According to DFT-r2SCAN, the point defect S_F in calcium difluoride in Fm-3m has a distance from the S atom to its nearest neighbour, F (charge +5) of 1.65 Å, a displacement of the S atom from the lattice site (charge +5) of 1.94 Å, a distance from the S atom to its nearest neighbour, F (charge +3) of 1.86 Å, a displacement of the S atom from the lattice site (charge +3) of 1.79 Å, a distance from the S atom to its nearest neighbour, F (charge +2) of 1.88 Å and a displacement of the S atom from the lattice site (charge +2) of 0.04 Å.

According to DFT-HSE06, the point defect S_F in rhombohedral aluminum trifluoride (remark: this charge state isn't settled) has a distance from the S atom to its nearest neighbour, F (charge +5) of 1.50 Å, a displacement of the S atom from the lattice site (charge +5) of 0.90 Å, a distance from the S atom to its nearest neighbour, F (charge +4) of 1.53 Å, a displacement of the S atom from the lattice site (charge +4) of 1.45 Å, a distance from the S atom to its nearest neighbour, F (charge +1) of 1.74 Å and a displacement of the S atom from the lattice site (charge +1) of 0.90 Å.